Computed values

compound, space group, case, experiment, functional, remark, result
Ge-doped polar orthorhombic Hf0.5Zr0.5O2 (Pca2₁) with Ge on 6.25% of cation sites, -, "stress-free, single Hf15Zr15Ge2O64 special quasirandom structure, collective polarization reversal through the nonpolar tetragonal intermediate", -, HSE06 on r²SCAN+rVV10 geometries, not checked against measurements, barrier height for polarization switching 24.7 meV per formula unit
Al + Re system (two neutral atoms in free space), -, "lowest-energy state found, classical scattering from the repulsive branch, as a function of c.m. collision energy", -, scalar-relativistic CCSD(T), not checked against measurements, elastic momentum-transfer cross section Qm at 100 eV 3.93 Å²
the gas-phase reaction CH3CH2SH + cyclo[CH2SiH2CH2SiH2] → CH3CH2SSiH2CH2SiH2CH3, -, second reactant: a molecular model of a carbosilane ring of two Si; surface modeled: a low-k organosilicate, -, transition-state theory with Eckart tunneling on CCSD(T)//ωB97X-D3(BJ), not checked against measurements, common logarithm of the high-pressure limiting rate coefficient in cm³ molecule⁻¹ s⁻¹ at 100 °C -39.1; common logarithm of the high-pressure limiting rate coefficient in cm³ molecule⁻¹ s⁻¹ at 200 °C -34.1; common logarithm of the high-pressure limiting rate coefficient in cm³ molecule⁻¹ s⁻¹ at 300 °C -30.7; common logarithm of the high-pressure limiting rate coefficient in cm³ molecule⁻¹ s⁻¹ at 400 °C -28.3
hexagonal GaN, P63mc, "N vacancy at the a-type threading edge dislocation, Burgers vector 1/3⟨11-20⟩, line along [0001], glide plane (1-100), core structure: 5/7 ring, one defect per 10.4 Å of line", -, r²SCAN, -, "distance r from the core center, most stable site, charge state +1 0.7 angstrom; excess Voronoi volume, in the undecorated dislocation core, of the lowest-energy site for defect charge +1 -3.5 %"
sinoite (Si2N2O), -, "pair made of the H interstitial and the H interstitial, charge +1, spin 1/2, about C1 symmetry, nucleus: Si with 1 O at 1.62 Å and 3 N at 1.72 to 1.73 Å, 2.72 Å from the atom with the most spin", -, PBEsol on HSE06 geometries, this charge is never the stable one, atomic spin population (Voronoi partitioning) -0.001 electrons
"fluorinated monoclinic HfO2(-111), with 18.3 F per nm²", -, "etch step *HfF4 + *O + HF(g) + H2O(g) → *HfF4-F + *O-H + H2O(g) (HF splitting its H-F bond over HfF4 and O, with H2O as the proton's relay), at a site where one Hf atom starts bonded to O at 1.96, O at 1.98, O at 2.22, F at 2.01, F at 2.05, F at 2.14, F at 2.34 Å, 1.31 nm² cell", -, rev-vdW-DF2//r²SCAN+rVV10, "not checked against measurements; other bonds change too; the surface is metastable, as it has a lower form", "net reaction energy including product desorption, relative to the separated reactants 0.71 eV; reaction energy from the separated reactants to the separated products, at the best site found -0.07 eV"
diffusion of the Mo self-interstitial along the (114)[1-10] symmetric tilt grain boundary in C11b MoSi2, -, -, -, PBEsol, not checked against measurements; a path might leave an antisite behind, ΔEm ([1-10]) 2.30 eV
dissociation step *Al(CH3)F2 → *AlF2 + *CH3 on the (110) facet of Mo, -, -, -, harmonic transition-state theory on optB88-vdW//rev-vdW-DF2, "the same calculation in rev-vdW-DF2 missed its lab check on barriers; no saddle, as the path falls straight to the products", "decadic logarithm of the forward rate coefficient in s⁻¹ at 200 °C 10.5; decadic logarithm of the forward rate coefficient in s⁻¹ at 300 °C 10.6; decadic logarithm of the forward rate coefficient in s⁻¹ at 400 °C 10.8; lg(k_rev/s⁻¹) at 300 °C, site-normalised, unit coverages 9.1; log10 of the reaction probability per gas-surface collision at 300 °C 0.0"
zinc blende SiC, -, Si-site Er, "SiC (4H, P63mc): defect level above the valence band 0.75 eV (for Er, donor, DLTS); SiC (6H, P63mc): defect level above the valence band 0.78 eV (for Er, donor, DLTS)", HSE06, not checked against measurements; 4f levels left out, (+/0) thermodynamic transition level above the valence band edge 0.32 eV; (+/0) thermodynamic transition level below the conduction band edge 1.90 eV; (0/−) thermodynamic transition level above the valence band edge 0.88 eV; (0/−) thermodynamic transition level below the conduction band edge 1.34 eV
an isolated pair of neutral Ar and Ru atoms, -, "lowest electronic state found, relative to the separate atoms", -, scalar-relativistic ωB97M-V, not checked against measurements, pair potential V(r) at r = 3.25 Å 0.018 eV
clean C54-TiSi2(001), -, "O atom (bonded to Si and Ti of the surface) of reacted O2 (split into 2 × O (on Si and Ti)), adsorbate coverage of 0.64 per nm²", -, r²SCAN ΔSCF on r²SCAN+rVV10 geometries, "not checked against measurements; the thin slab distorts; the surface is metastable, as it has a lower form; other products may be lower", "ΔEB(O 1s) relative to O bound to 2 H in H2O(g), with the adsorbate-free work function φ added to the Fermi-referenced EB -6.03 eV; initial-state O 1s CLS vs O bonded to 2 H in H2O(g), after adding Φ of the adsorbate-free surface -0.66 eV; screening contribution to the O 1s binding energy shift with respect to O bound to 2 H in gaseous H2O, with the work function of the adsorbate-free surface added -5.37 eV"
"polar orthorhombic (Pca21) Hf0.5Zr0.5O2 with La on 3.12% of the cation sites, Y on 3.12% of the cation sites and compensating vacancies on 1.56% of the O sites", -, "stress-free, one quasi-random Hf15Zr15LaYO63 cell, uniform polarization reversal with the polar and spacer layers swapping roles", -, r²SCAN+rVV10, the band's highest image may be no saddle; another path to the same state is lower, cell volume per cation at the saddle point 36.61 Å^3; calculated VBM–CBM gap (at the transition state) 3.96 eV
ligand-exchange pathway from NbF5 + BH3 to NbHF4 + BH2F in the gas phase, -, -, -, collision-limit rate theory on PBE0-D3(BJ)//ωB97X-D3(BJ), "not checked against measurements; no saddle was found, and the real rate may be far lower", "log10 k∞ at 100 °C (upper limit, k∞ in cm³ molecule⁻¹ s⁻¹) -9.6; log10 k∞ at 200 °C (upper limit, k∞ in cm³ molecule⁻¹ s⁻¹) -9.4; log10 k∞ at 300 °C (upper limit, k∞ in cm³ molecule⁻¹ s⁻¹) -9.3; log10 k∞ at 400 °C (upper limit, k∞ in cm³ molecule⁻¹ s⁻¹) -9.2"
PH2 adsorbed on Ni/Si-terminated NiSi(111), -, -, -, r²SCAN+rVV10//rev-vdW-DF2, the same calculation in rev-vdW-DF2 missed its lab check, energy of formation from PH3(g) and H2(g) -1.27 eV
amorphous indium gallium zinc oxide (In:Ga:Zn = 5:1:3 in atomic ratio) with interstitial oxygen, -, "site hosting a peroxide anion at net defect charge 0, cation–O distances 2.03 Å (Zn), 2.18 and 2.65 Å (both In) for one atom, 2.10 and 2.16 Å (both In) for the other", -, HSE06 (relaxed in HSE06), "a learned potential made the glass; not checked against measurements, and a related check on crystals missed; one site in one model", effective U of the defect -0.43 eV
Rh(cod)Cp adsorbed on Rh(111) precovered with 5.7 NH per nm², -, "1.57 nm² cell, cod: 1,5-cyclooctadiene", -, optB88-vdW//rev-vdW-DF2, the same calculation in rev-vdW-DF2 missed its lab check on clean surfaces, formation energy (against Rh(cod)Cp(g)) -1.24 eV
solid Tl(Me)3, -, "molecular crystal, space group P-1", -, rev-vdW-DF2, this method missed its lab check on differences between like compounds; this functional's sublimation energies depend on the pseudopotentials, E_sub (no ZPE or thermal corrections) 65.6 kJ mol⁻¹; ΔH_subl at T = 298 K 58.2 kJ mol⁻¹; E_coh (relative to isolated molecules at the in-crystal geometry) 68.3 kJ mol⁻¹; intramolecular energy change on going from the crystal conformation to the relaxed gas-phase conformation -2.7 kJ mol⁻¹
ZnF2(110) facet, -, "reaction Zn(C2H5)* + F* + Zn(C2H5)2(g) → Zn(C2H5)2* + ZnF(C2H5)(g) at a top Zn atom (originally bonded to 5 F), 1.65 nm^2 surface supercell", -, RPBE//r²SCAN+rVV10, not checked against measurements; a state may be metastable, reaction energy ΔE for taking up the ligand 0.72 eV
"Si(111), with one H on each top Si atom", -, "band of the antisymmetric deformation of CH3 bonded to N (mixed with the umbrella of CH3 bonded to N; the lower in wavenumber of 2 such; 3 modes per cell) at the reacting site after the step Si-H* + Hf(NEtMe)4 → Si-Hf(NEtMe)3* + HNEtMe, 1.2 nm² cell", -, rev-vdW-DF2, not checked against measurements; the product may have lower forms, out-of-plane IR intensity per cell 4.3 km/mol
scission of chemisorbed CH2NH2 into adsorbed CH2 and adsorbed NH2 on CsCl-type RuSi(110) with Ru/Si termination, -, -, -, rev-vdW-DF2, not checked against measurements, "surface reaction energy ΔE, each adsorbate in its own cell 0.33 eV"
formation of LaI(OH)⁺ by gas-phase elimination of atomic I from the rearranged molecular ion LaI2(OH)⁺, -, -, -, ωB97M-V//ωB97X-D3(BJ), not checked against measurements, fragmentation energy at 0 K 1.05 eV
Mo + Ru system (two neutral atoms in free space), -, "lowest-energy state found, classical scattering from the repulsive branch, as a function of c.m. collision energy", -, scalar-relativistic MP2, "not checked against measurements; less sure, as one determinant describes the pair poorly; far from CCSD(T), as second order isn't enough", elastic momentum-transfer cross section Qm at 100 eV 4.35 Å²; elastic momentum-transfer cross section Qm at 300 eV 2.97 Å²; elastic momentum-transfer cross section Qm at 1000 eV 1.76 Å²; elastic momentum-transfer cross section Qm at 3000 eV 0.943 Å²
gas-phase dissociative ionization e⁻ + tmeda → CH3NCH2CH2N(CH3)2 + CH3⁺ + 2 e⁻, -, parent molecule: tetramethylethylenediamine, -, B2GP-PLYP-D3(BJ)//ωB97X-D3(BJ), this method's mean absolute error is over its lab check's limit, thermochemical threshold Eth(0 K) 12.95 eV
WCl5 on the bare ruthenium (0001) surface, -, "non-dissociative adsorption, θ = 0.99 nm⁻²", -, rev-vdW-DF2, "at best metastable, as a reacted form is lower in r2SCAN+rVV10", "min. d(W–Ru), adsorbate W to surface Ru 2.47 angstrom"
gas-phase ion-pair formation e⁻ + CuCl(C2Me2) → CuCl⁻ + MeC≡CMe⁺ + e⁻, -, C2Me2: 2-butyne, -, r²SCAN-D4//ωB97X-D3(BJ), not checked against measurements, thermochemical threshold Eth(0 K) 9.56 eV
gas-phase reaction SiH2(NHtBu)2 → SiH(NHtBu) + tBuNH2, -, -, -, transition-state theory on ωB97M(2)//PBE0-D3(BJ), not checked against measurements, decadic logarithm of k∞ in s⁻¹ at a temperature of 200 °C -19.3; decadic logarithm of k∞ in s⁻¹ at a temperature of 300 °C -13.6; decadic logarithm of k∞ in s⁻¹ at a temperature of 400 °C -9.6
rupture of the Si–N linkage of Si(NHSiH3)2F–NHSiH3 (a molecular model of silicon nitride) by H3PO4 and H3O⁺ acting together in water, -, associative route in 1 M pre-associated etchant with 3 extra explicit solvent waters, -, LC-ωPBE-D3(BJ)/SMD//B3LYP-D4, this method missed its lab check; the change with temperature is unreliable; ωB97M-V's Si-N barriers are far below those from measured etch rates, log10 of the reaction rate per bond in 1/s from the Eyring equation at 80 °C with the preassociated etchant complex at 1 M 8.7; log10 of the reaction rate per bond in 1/s from the Eyring equation at 160 °C with the preassociated etchant complex at 1 M 7.8
diamond (C), -, "F substitutional, defect conc. 1E20/cm3, q = -1, 2 unpaired e⁻, excl. free-carrier scattering", -, HSE06 (partly with r²SCAN force constants) + T-matrix and Boltzmann transport, "the same calculation in r2SCAN missed its lab check on dopants that give free carriers; leaves out scattering by the defect's spin or reorientation; from a small supercell, whose images affect the defect strongly", average defect scattering rate of 4 THz phonons from the force-constant difference alone 0.60 ns⁻¹; average defect scattering rate of 6 THz phonons from the force-constant difference alone 4.5 ns⁻¹; average defect scattering rate of 8 THz phonons from the force-constant difference alone 140 ns⁻¹; average defect scattering rate of 12 THz phonons from the force-constant difference alone 120 ns⁻¹; average defect scattering rate of 16 THz phonons from the force-constant difference alone 140 ns⁻¹; average defect scattering rate of 24 THz phonons from the force-constant difference alone 130 ns⁻¹
an O vacancy near the interface of monoclinic HfO2(001) on amorphous SiO2, -, "6.2 Å into the amorphous SiO2 from interface 2, at a site bonded to 2 Si, Fermi level at the VBM of monoclinic HfO2, against O2 molecules", -, HISS, one site in one model; includes a wider rearrangement of the stack; not checked against measurements, "formation energy, charge state +1 3.13 eV"
gas-phase reaction PH2(NEt2) → PH2(NHEt) + C2H4, -, -, -, PBE0-D3(BJ), not checked against measurements, enthalpy change of the reaction at 298 K 85.7 kJ mol⁻¹; molar reaction entropy Δ_rS_m at 298 K and 1 bar 165 J/(mol K)
intermediate minimum on the potential energy surface for the gas-phase ligand exchange TaCl5 + AlH3 → TaHCl4 + AlH2Cl, -, "2S+1 = 1, both reactant-side and product-side bonds present", -, ωB97X-D3(BJ), -, entropy change from the isolated reactants at 298 K and 1 bar -143.6 J/(mol K); Ta···Al separation in the additional bonding contact between the reactants 3.08 angstrom; Mayer bond order (MBO) of the additional Ta–Al bond linking the reactants 0.20; Hirshfeld partial charge summed over the first reactant's atoms 0.06 e
V_O in a-InGaZnO4 (cooling rate 270 K/ps), -, "model 2 (168 atoms/cell), Fermi level at EC, reservoir ½O2", -, DD-PBE0, a learned potential made the glass; not checked against measurements; corrected for the glass's own relaxation, "formation energy E^f[X^q] of the lowest-energy site, q = +2 2.78 eV"